Calculated properties

Ba₂N in #166, +2.4% biaxial strain parallel to (0001); DFT (PBE); density of electronic states g(E) within roughly 0.2 eV on either side of the Fermi level 0.579 states/eV per atom; mean Fermi speed 2.891 10⁵ m/s
Zn₂Pb in #225; WC; density of electronic states g(E) within roughly 0.2 eV on either side of the Fermi level 0.266 states/eV per atom; mean Fermi speed 10.77 10⁵ m/s; single-crystal elastic constant C11 35.68 GPa; single-crystal elastic constant C12 54.28 GPa; single-crystal elastic constant C44 -66.79 GPa